First-principles data

| Compound | Symmetry | Functional | Bulk elastic modulus [GPa] |
|---|---|---|---|
| Ti3TaAl2C2 | P-3m1, no. 164 | PET-MAD-S 1.6 (machine-learned potential) | 143 |